[SCAN] CaCu2Ge2 (I4/mmm) (remark: doubtful: it includes the strain energy of another functional's geometry): formation energy = -0.45 eV/atom